Computed values

1. AlGaInN3 (Cc): DFT-PBE (remark: doubtful: it includes the strain energy of another functional's geometry) energy relative to the composition-weighted average of InAl2N3 and InGa2N3 in their Cmc21 forms 1.625 meV atom⁻¹